Relaxed structures from a DFT study of these cases, among others:
- the reaction N(surface) + 3 HBr(g) → 3 Br(surface) + NH3(g) on a rearranged form of bare β-Si3N4(0001), after replacing 0.7 N per nm² by 3 Br each
- the reaction N(surface) + 3/2 Br2(g) → 3 Br(surface) + 1/2 N2(g) on a rearranged form of bare β-Si3N4(0001), after replacing 0.7 N per nm² by 3 Br each
- the reaction N(surface) + 3 HBr(g) → 3 Br(surface) + NH3(g) on a rearranged form of bare β-Si3N4(0001), after replacing 1.3 N per nm² by 3 Br each
- the reaction N(surface) + 3/2 Br2(g) → 3 Br(surface) + 1/2 N2(g) on a rearranged form of bare β-Si3N4(0001), after replacing 1.3 N per nm² by 3 Br each
- the removal of one surface atom as SiBr4(g) on a rearranged form of bare β-Si3N4(0001), after replacing 1.3 N per nm² by 3 Br each
- the reaction N(surface) + 3 HBr(g) → 3 Br(surface) + NH3(g) on a rearranged form of bare β-Si3N4(0001), after replacing 2.0 N per nm² by 3 Br each
- the reaction N(surface) + 3/2 Br2(g) → 3 Br(surface) + 1/2 N2(g) on a rearranged form of bare β-Si3N4(0001), after replacing 2.0 N per nm² by 3 Br each
- the removal of one surface atom as SiBr4(g) on a rearranged form of bare β-Si3N4(0001), after replacing 2.0 N per nm² by 3 Br each

They can include metastable forms and reference structures, such as a clean host or a free molecule. Learned potentials proposed many of the starting structures, and made any amorphous part.

The surface at one coverage (Br18H18N54Si45), relaxed in r2SCAN+rVV10 with the first 60 atoms held:
135
Lattice="13.1581 0 0 -6.5791 11.3953 0 0 0 27" pbc="T T F"
H 10.907 0.976 2
H 6.859 1.361 2
H 1.971 1.461 2
H 4.328 4.775 2
H 0.28 5.159 2
H 8.55 5.26 2
H -2.251 8.573 2
H 6.859 8.958 2
H 1.971 9.058 2
H 4.546 1.866 2.36
H -0.657 2.727 2.36
H 9.269 3.005 2.359
H -2.033 5.664 2.36
H 5.922 6.525 2.36
H 2.689 6.803 2.359
H 4.546 9.463 2.36
H -0.657 10.323 2.36
H -3.89 10.602 2.359
N 8.772 0 3.197
Si 10.487 0.212 3.197
Si 7.731 1.379 3.197
Si 1.52 2.207 3.197
N -0.203 2.392 3.197
N 4.609 2.426 3.197
N 8.752 2.779 3.197
N 2.193 3.798 3.197
Si 3.908 4.011 3.197
Si 1.152 5.177 3.197
Si 8.099 6.006 3.197
N -1.97 6.225 3.197
N 6.376 6.191 3.197
N 2.173 6.577 3.197
N -4.386 7.597 3.197
Si -2.672 7.809 3.197
Si 7.731 8.975 3.197
Si 1.52 9.804 3.197
N -0.203 9.989 3.197
N 4.609 10.023 3.197
N -4.406 10.375 3.197
N 4.386 0 4.649
N 10.985 1.02 4.649
N 1.97 1.372 4.649
N 6.783 1.406 4.649
Si 5.059 1.591 4.649
Si -1.152 2.42 4.649
Si 9.251 3.586 4.649
N -2.193 3.799 4.649
N 4.406 4.818 4.649
N 0.203 5.205 4.649
N 8.549 5.171 4.649
Si -1.52 5.389 4.649
Si 5.427 6.218 4.649
Si 2.672 7.384 4.649
N 4.386 7.597 4.649
N -2.173 8.617 4.649
N 1.97 8.969 4.649
N 6.782 9.003 4.649
Si 5.059 9.188 4.649
Si -1.152 10.017 4.649
Si -3.908 11.183 4.649
Si 10.444 0.144 6.035
Si 7.756 1.348 6.097
Si 1.559 2.221 6.062
N -0.172 2.373 6.117
N 4.66 2.434 6.115
N 8.788 2.76 6.089
N 2.205 3.798 6.052
Si 3.894 3.992 6.118
Si 1.131 5.114 6.092
Si 8.138 6.075 6.097
N 6.39 6.2 6.074
N -1.988 6.288 6.067
N 2.144 6.545 6.093
N 8.718 7.67 6.104
Si -2.704 7.904 6.141
Si 1.461 9.79 6.107
N -0.217 10.036 6.119
N 4.591 9.981 6.125
N -4.459 10.442 6.112
N 2.191 11.35 6.069
Si 7.706 9.036 6.151
N 2.18 1.492 7.447
N 0.065 4.828 7.379
N -2.353 8.822 7.425
N 6.864 1.251 7.539
Si 9.29 3.655 7.489
N 8.733 5.321 7.507
Si -1.537 5.472 7.492
Si 5.428 6.135 7.476
Si 2.696 7.364 7.468
N 1.93 8.902 7.534
Si -3.845 11.227 7.534
Si 5.147 1.598 7.561
Si -0.6 3.201 7.599
N 4.256 4.846 7.568
N 4.402 7.524 7.59
Si 5.012 9.117 7.567
Si -1.215 9.952 7.596
N -2.186 3.865 7.673
N 6.712 9.105 7.689
N 4.43 0.053 7.765
Br 10.823 1.014 8.028
N 8.259 3.346 8.825
N 6.278 5.508 8.812
N 5.436 2.682 8.924
N -4.925 11.044 8.945
Si 1.449 1.388 8.979
Si 7.101 2.153 8.989
Si 7.889 5.044 9.009
N -0.227 9.649 9.029
N 0.058 2.432 9.081
Si 5.012 4.312 9.054
Si 1.401 9.155 9.198
Si 7.553 9.515 9.199
Br -1.589 6.36 9.451
Br 1.855 6.701 9.455
Br 3.901 9.774 9.548
Br -4.06 8.082 9.582
Br 2.779 2.206 10.516
Si -0.413 2.774 10.736
Si -0.533 9.585 10.747
Br 7.649 1.21 10.889
Br 10.597 2.959 10.944
N 1.211 9.437 10.958
Br 4.36 4.934 11.078
Br 6.494 9.21 11.118
Br 8.268 5.368 11.178
Br -1.95 11.126 11.341
Br 0.467 4.536 11.736
Br 0.047 1.057 12.058
Br -1.29 7.927 12.058
Si 1.952 9.41 12.509
Br 3.67 10.767 12.719
Br 2.622 7.383 13.047
Br 0.563 10.163 14.049
